Calculations on a surface Hf atom (bonded to 6 O, and to O of the adsorbate; 1.8 Å below the adsorbate-free surface's top heavy atom) beside intact adsorbed CF3COOH on hydroxylated (-111) surface of monoclinic HfO2 with 2.3 terminal and 2.3 bridging OH groups per nm² (coverage 0.76 per nm²) with PBEsol ΔSCF on r2SCAN+rVV10 geometries (remark: its lab check passed, but had no case like this; at best metastable, as a reacted form is lower; a bond of the surface opens; less sure for a transition metal in a compound) yield a core-level Hf 4f7/2 binding-energy shift (relative to the substrate's own line) of 0.18 eV.
Calculations on a Hf atom (in HfI3; bonded to 3 I, and to 3 O of the surface) of reacted HfI4 (split into HfI3 (on Al and O) and I (on Al)) on bare α-Al2O3(0001) (coverage 0.73 per nm²) with HSE06 ΔSCF on r2SCAN+rVV10 geometries (remark: not checked against measurements; other products may be lower; less sure, as electrons probably drifted into a level that the hole pulls down; less sure for a transition metal in a compound) yield a core-level Hf 4f7/2 binding-energy shift (relative to Hf bonded to 4 I in gaseous HfI4) of -0.46 eV.
With r2SCAN ΔSCF on r2SCAN+rVV10 geometries, we obtain for a Hf atom (in H4HfN2; bonded to 2 N, and to 4 N of the surface) of the adsorbed product of the step N-H* + N-Hf(NH2)3* → (N)2Hf(NH2)2* + NH3 (earlier: HfCl4 binds at N-H and loses Cl as HCl, then NH3 replaces the grafted group's Cl with NH2, releasing HCl (three times)) on β-Si3N4(0001) (6.0 NH2/nm², 6.0 NH/nm²) (coverage 0.67 per nm²) (remark: not checked against measurements; the product may have lower forms; less sure for a transition metal in a compound) a core-level Hf 4f7/2 binding-energy shift (relative to Hf bonded to 4 Cl in gaseous HfCl4) of -4.86 eV, an initial-state part of the Hf 4f7/2 shift (relative to Hf bonded to 4 Cl in gaseous HfCl4) of -3.71 eV and a final-state (screening) part of the Hf 4f7/2 shift (relative to Hf bonded to 4 Cl in gaseous HfCl4) of -1.15 eV.
Calculations on a Hf atom (in C7H11HfN; bonded to N and 5 C, and to 2 O of the surface) of the adsorbed product of the step O-H* + O-Hf(C5H5)(NMe2)2* → (O)2Hf(C5H5)(NMe2)* + HNMe2 (earlier: HfCp(NMe2)3 binds at O-H and loses NMe2 as HNMe2) on amorphous SiO2 surface with OH at an areal density of 4.1 nm⁻² (coverage 0.69 per nm²) with PBEsol ΔSCF on r2SCAN+rVV10 geometries (remark: not checked against measurements; one small patch, and a learned potential made the glass; the surface is metastable, as it has a lower form; the product may have lower forms; less sure for a transition metal in a compound) yield a core-level Hf 4f7/2 binding-energy shift (relative to Hf bonded to 3 N and 5 C in gaseous HfCp(NMe2)3) of 1.95 eV.